We ran PBE on a neutral Ge-site vacancy (V_Ge) in Ti2SiGe (C2/m, no. 12) (under +2.4% of biaxial strain in the (001) plane (on the ordered crystal's own axes), 36-atom cell, from the pure elements) and found that its ΔE_f is 1.37 eV. We ran PBEsol on a neutral Mg vacancy in MgCdZn2O4 (P3m1) (32-atom cell, from the pure elements) and found that its ΔE_f is 8.22 eV. We ran LDA on a neutral Ge-on-Si antisite (site 1 of 2) in GeSi2N4 (Cc) (28-atom cell, from the pure elements) (remark: doubtful: it includes the strain energy of another functional's geometry) and found that its ΔE_f is 2.39 eV. We ran LDA on a neutral S-site vacancy (V_S) in WMoS2Te2 (P-6m2, no. 187) (24-atom cell, from the pure elements) (remark: doubtful: it includes the strain energy of another functional's geometry) and found that its ΔE_f is 4.06 eV. We ran PBE+D4 on a neutral O-site vacancy (V_O) (site 1 of 4) in Te6O11Br2 (Cmcm, no. 63) (38-atom cell, from the pure elements) (remark: doubtful: it includes the strain energy of another functional's geometry) and found that its ΔE_f is 2.73 eV. When a neutral Bi-site vacancy (V_Bi) (site 1 of 2) in Bi2TiWO8 (C2, no. 5) (24-atom cell, from the pure elements) is calculated with PBE, the ΔE_f is 6.54 eV. We ran PET-OMat-S (machine-learned potential) on neutral C at an interstitial site (C_i) in fluorite-type Al2Cu (Fm-3m, no. 225) (24-atom cell, Al-rich) and found that its ΔE_f is 2.54 eV. When neutral O at an interstitial site (O_i) in Hf2CSn MAX phase (P6_3/mmc, no. 194) (32-atom cell, from the pure elements) is calculated with PW91 (remark: doubtful: it includes the strain energy of another functional's geometry), the ΔE_f is -2.38 eV.